Computed values

Compound	Space group	Functional	Result
Zr₂AlSi	P2₁/m	DFT-r2SCAN	elastic tensor component C11 268 GPa; elastic tensor component C12 62.4 GPa; elastic tensor component C13 74.6 GPa; elastic tensor component C22 234 GPa; elastic tensor component C23 98.3 GPa; elastic tensor component C33 190 GPa
Ba4Pt2Ga3	C2/m	DFT-r2SCAN	elastic tensor component C44 15.5 GPa; elastic tensor component C55 17.9 GPa; elastic tensor component C66 18.0 GPa; elastic tensor component C15 -0.3 GPa; elastic tensor component C25 -4.8 GPa; elastic tensor component C35 7.4 GPa
Ba2TiRuO6	Fm-3m	DFT-r2SCAN	elastic tensor component C11 319 GPa; elastic tensor component C12 116 GPa; elastic tensor component C44 109 GPa
V₅Cr₄Mn	P4/mmm	DFT-r2SCAN	elastic tensor component C11 261 GPa; elastic tensor component C12 48.6 GPa; elastic tensor component C13 58.5 GPa; elastic tensor component C33 269 GPa; elastic tensor component C44 45.2 GPa; elastic tensor component C66 51.1 GPa
Ba₂GaSn₂	C2/m	DFT-r2SCAN	elastic tensor component C46 -1.1 GPa
TlCu₂O₂(SeO₄)₂	C2/m	DFT-r2SCAN	elastic tensor component C11 49.2 GPa; elastic tensor component C12 16.2 GPa; elastic tensor component C13 16.3 GPa; elastic tensor component C22 64.8 GPa; elastic tensor component C23 15.0 GPa; elastic tensor component C33 25.8 GPa
HfZr₂Fe₂Pd₂As₄	Pm	DFT-r2SCAN	elastic tensor component C46 0.3 GPa
PdPtGe₂	P2₁/m	DFT-r2SCAN	elastic tensor component C11 215 GPa; elastic tensor component C12 122 GPa; elastic tensor component C13 107 GPa; elastic tensor component C22 194 GPa; elastic tensor component C23 117 GPa; elastic tensor component C33 208 GPa
HoNiGe3	Cmmm	DFT-r2SCAN	elastic tensor component C44 51.4 GPa; elastic tensor component C55 60.0 GPa; elastic tensor component C66 75.4 GPa
PdCu6Zn2	C2/m	DFT-r2SCAN	elastic tensor component C46 1.5 GPa
aluminum tungstate (Al₂W₃O₁₂)	Pbcn	DFT-r2SCAN	elastic tensor component C11 87.5 GPa; elastic tensor component C12 16.4 GPa; elastic tensor component C13 11.8 GPa; elastic tensor component C22 145 GPa; elastic tensor component C23 49.0 GPa; elastic tensor component C33 135 GPa
Pd6BiTe	P4/mmm	DFT-r2SCAN	elastic tensor component C11 166 GPa; elastic tensor component C12 133 GPa; elastic tensor component C13 124 GPa; elastic tensor component C33 168 GPa; elastic tensor component C44 18.0 GPa; elastic tensor component C66 33.1 GPa
Sr₄HfZr₃O₁₂	P1̄	DFT-r2SCAN	elastic tensor component C44 95.3 GPa; elastic tensor component C55 89.2 GPa; elastic tensor component C66 95.3 GPa; elastic tensor component C14 0.1 GPa; elastic tensor component C15 -0.2 GPa; elastic tensor component C16 0.0 GPa
Sc₅As₄Te	Immm	DFT-r2SCAN	elastic tensor component C44 45.4 GPa; elastic tensor component C55 81.7 GPa; elastic tensor component C66 47.0 GPa
Pd₈SiSb₂	C2/m	DFT-r2SCAN	elastic tensor component C46 -1.6 GPa
KMn₂O₄	P1̄	r2SCAN+U	elastic tensor component C24 -2.7 GPa; elastic tensor component C25 -1.2 GPa; elastic tensor component C26 6.8 GPa; elastic tensor component C34 -0.2 GPa; elastic tensor component C35 1.4 GPa; elastic tensor component C36 4.6 GPa
MgMnGe₂O₆	C2/c	r2SCAN+U	elastic tensor component C44 74.1 GPa; elastic tensor component C55 62.6 GPa; elastic tensor component C66 55.0 GPa; elastic tensor component C15 25.6 GPa; elastic tensor component C25 25.2 GPa; elastic tensor component C35 14.8 GPa
LaCuFeO₄(O₂)	P1	r2SCAN+U	elastic tensor component C45 3.5 GPa; elastic tensor component C46 -2.5 GPa; elastic tensor component C56 1.1 GPa
Mg₃Au₂Zn	P4/mmm	DFT-r2SCAN	elastic tensor component C11 96.4 GPa; elastic tensor component C12 73.2 GPa; elastic tensor component C13 67.7 GPa; elastic tensor component C33 94.6 GPa; elastic tensor component C44 57.4 GPa; elastic tensor component C66 56.5 GPa
Zn₂AlAsO₆	C2/c	DFT-r2SCAN	elastic tensor component C11 263 GPa; elastic tensor component C12 121 GPa; elastic tensor component C13 112 GPa; elastic tensor component C22 339 GPa; elastic tensor component C23 131 GPa; elastic tensor component C33 319 GPa
CuAl2(P2O7)2	P21/c	DFT-r2SCAN	elastic tensor component C46 12.0 GPa
GdBi₂O₄I	P4/mmm	DFT-r2SCAN	elastic tensor component C11 163 GPa; elastic tensor component C12 80.2 GPa; elastic tensor component C13 33.0 GPa; elastic tensor component C33 82.2 GPa; elastic tensor component C44 26.5 GPa; elastic tensor component C66 77.4 GPa
PtSiSb	Pbca	DFT-r2SCAN	elastic tensor component C44 73.1 GPa; elastic tensor component C55 70.0 GPa; elastic tensor component C66 87.1 GPa
Sr₄Sn₄O₁₁	P1	DFT-r2SCAN	elastic tensor component C45 9.7 GPa; elastic tensor component C46 -1.9 GPa; elastic tensor component C56 2.4 GPa